Simulation summary

At the r2SCAN+rVV10 level, C10H12Br4Cl2CuN2O [P-1] shows a 2p-projected electron count per N site in the occupied bands of 3.2, a nitrogen 2p band centre (filled states only, valence band top at zero) of -7.23 eV, a 1s-projected electron count per H site in the occupied bands of 0.6, a hydrogen 1s band centre (filled states only, valence band top at zero) of -6.77 eV, a 3d-projected electron count per Cu site in the occupied bands of 9.4 and a copper 3d band centre (filled states only, valence band top at zero) of -1.88 eV.

At the DFT (r2SCAN) level, LaZnAsN [P63mc] shows a ΔEf of -0.87 eV per atom.